{"formula": "α-cristobalite SiO2(101) with 4.9 single silanols per nm²", "case": "N atom (in C4H13N2Sn; bonded to 2 C and Sn; accepting an H bond from O; one of 2 alike) of the adsorbed product of the step O-Sn(NMe2)3* → O-SnH(NMe2)2* + MeN=CH2 (earlier: Sn(NMe2)4 binds at O-H and loses NMe2 as HNMe2), coverage 0.61 per nm²", "xc": "PBEsol ΔSCF on r²SCAN+rVV10 geometries", "remark": "not checked against measurements; the product may have lower forms", "ΔE_B(N 1s) vs. gas-phase Sn[N(CH3)2]4 (N bonded to 2 C and Sn) [eV]": 1.11}
{"formula": "O-covered Ir(111) (0.25 ML, fcc sites, 2×2)", "case": "N atom (in C4H12NSi; bonded to 2 C and Si, and to Ir of the surface) of reacted SiMe3(NMe2) (split into C4H12NSi (on Ir and O) and CH3 (on O)), surface coverage 0.98 nm⁻²", "xc": "PBEsol ΔSCF on r²SCAN+rVV10 geometries", "remark": "not checked against measurements; other products may be lower", "N 1s BE shift from N attached to 2 C and one Si in TMSDMA vapor, after addition of the adsorbate-free substrate's work function [eV]": 1.26}
{"formula": "GaN(0001), with H on three in four of the top Ga atoms", "case": "surface N atom (bonded to 4 Ga; 0.8 Å below the surface's top heavy atom; N-Ga 1.91 to 1.96 Å; one of 3 alike)", "xc": "HSE06 ΔSCF on r²SCAN+rVV10 geometries", "remark": "its lab check passed, but had no case like this; the slab has an unscreened polarization field; the slab's own field lowers the top's lines by roughly 0.2 eV against the substrate's", "N 1s relative binding energy (substrate line set to zero) [eV]": -0.41}
{"formula": "bare Ru(0001)", "case": "N atom (in C2H6N; bonded to 2 C, and to 2 Ru of the surface) of the adsorbed product of the step Ti(NMe2)4 → Ti(NMe2)3* + NMe2*, coverage 0.99 per nm²", "xc": "r²SCAN ΔSCF on r²SCAN+rVV10 geometries", "remark": "not checked against measurements; the product may have lower forms", "N 1s BE shift vs. N bonded to 2 C and Ti in Ti(NMe2)4(g) (adsorbate-free surface WF added) [eV]": 0.64, "initial-state part of the N 1s shift (relative to N bonded to 2 C and Ti in gaseous Ti(NMe2)4, after adding the adsorbate-free surface's work function) [eV]": 3.11, "final-state (screening) part of the N 1s shift (relative to N bonded to 2 C and Ti in gaseous Ti(NMe2)4, after adding the adsorbate-free surface's work function) [eV]": -2.47}
{"formula": "beta-trisilicon tetranitride", "case": "point defect Sn_{Si}, charge -2, atom: N with 2 Si at 1.68 Å and 1 Sn at 2.12 Å, 2.0 Å from the defect", "xc": "PBEsol ΔSCF on r²SCAN geometries", "remark": "such values missed their lab check", "nitrogen 1s core-electron binding energy minus its value at the same site in the defect-free lattice [eV]": -2.23, "N 1s core-level binding energy shift relative to the average over N sites in the perfect crystal [eV]": -2.13}
{"formula": "amorphous Al₂O₃ surface with OH at an areal density of 7.2 nm⁻²", "case": "N atom (in C8H25MoN4; bonded to 2 C and Mo; one of 2 alike) of reacted Mo(NMe2)4 (turned into C8H25MoN4 (with H from the slab, on O)), surface coverage 0.90 nm⁻²", "xc": "r²SCAN ΔSCF on r²SCAN+rVV10 geometries", "remark": "not checked against measurements; one small patch, and a learned potential made the glass; the surface is metastable, as it has a lower form; other products may be lower", "core-level N 1s binding-energy shift (relative to N bonded to 2 C and Mo in gaseous Mo(NMe2)4) [eV]": 0.84, "initial-state part of the N 1s shift (relative to N bonded to 2 C and Mo in gaseous Mo(NMe2)4) [eV]": 1.62, "final-state (screening) part of the N 1s shift (relative to N bonded to 2 C and Mo in gaseous Mo(NMe2)4) [eV]": -0.78}
{"formula": "clean Si(100)-p(2×2) with buckled dimers", "case": "N atom (bonded to 2 H and N) of intact adsorbed N2H4, surface coverage 0.85 nm⁻²", "xc": "HSE06 ΔSCF on r²SCAN+rVV10 geometries", "remark": "not checked against measurements; at best metastable, as a reacted form is lower; less sure, as electrons probably drifted into a level that the hole pulls down", "N 1s XPS chemical shift referenced to the N atom bonded to N and 2 H in the free N₂H₄ molecule [eV]": -0.50}
{"formula": "Rh(111) (clean surface)", "case": "N atom (bonded to 2 C and Ta; one of 2 alike) of intact adsorbed Ta(NMe2)5, surface coverage 1.01 nm⁻²", "xc": "RPBE ΔSCF on r²SCAN+rVV10 geometries", "remark": "not checked against measurements; at best metastable, as a reacted form is lower; the hole is probably overscreened in this small cell; a charge-transfer final state, so the main line may lie higher", "core-level N 1s binding-energy shift (relative to N bonded to 2 C and Ta in gaseous Ta(NMe2)5, 1.44, 1.45 and 2.03 Å from its heavy neighbours, after adding the adsorbate-free surface's work function) [eV]": 0.13}
{"formula": "Si3N4 on the polar faces of Al0.25Ga0.75N", "case": "N atom (bonded to 3 Si at 1.69 to 1.83 Å; 2.6 Å from the defect's centre; 5.1 Å into the amorphous Si3N4 from the interface at the metal face (0001) of Al0.25Ga0.75N) at an N dangling bond (backed by two Si) (charge 0; spin moment 1 μB; 3.3 Å into the amorphous Si3N4 from the interface at the metal face (0001) of Al0.25Ga0.75N) in a stack", "xc": "r²SCAN ΔSCF on HSE06 geometries", "remark": "atoms' shifts narrowly missed their lab check; one small model of the interface; the mean of any spin-split line; includes this model's interface dipole", "N 1s CLS vs. the mean BE in the defect-free Al₀.₂₅Ga₀.₇₅N interior [eV]": 0.12}
{"formula": "c-boron nitride", "case": "point defect C_{B}, charge +1, atom: N with 1 C at 1.51 Å and 3 B at 1.60 Å, 1.5 Å from the defect", "xc": "HSE06 ΔSCF on r²SCAN geometries", "remark": "such values missed their lab check", "ΔBE(N 1s) vs. defect-free bulk [eV]": 1.80}
{"formula": "hydroxylated m-HfO₂(1̄11) with terminal and bridging OH coverages of 2.3 and 2.3 nm⁻²", "case": "N atom (in C2H7N, which has no bond to the surface; bonded to H and 2 C; donating an H bond to O) of reacted Zr(NMe2)4 (split into C6H18N3Zr (on Hf and O) and C2H7N (with H from the slab, with no bond to the surface)), surface coverage 0.76 nm⁻²", "xc": "PBEsol ΔSCF on r²SCAN+rVV10 geometries", "remark": "not checked against measurements; other products may be lower", "core-level shift (CLS) of N 1s relative to N with 2 C and one Zr as bonded neighbours in the isolated Zr(NMe2)4 molecule [eV]": 0.83}
{"formula": "Mo(110), with half a layer of O in threefold hollows (2×1)", "case": "N atom (in C2H6N; bonded to 2 C, and to 2 Mo of the surface) of reacted ZrCp(NMe2)3 (split into C9H17N2Zr (on Mo and O) and C2H6N (on Mo)), coverage 0.89 per nm²", "xc": "PBEsol ΔSCF on r²SCAN+rVV10 geometries", "remark": "not checked against measurements; other products may be lower", "N 1s binding energy shift relative to N bonded to 2 C and Zr in gas-phase CpZr(NMe2)3, with the work function of the adsorbate-free surface added [eV]": 0.53}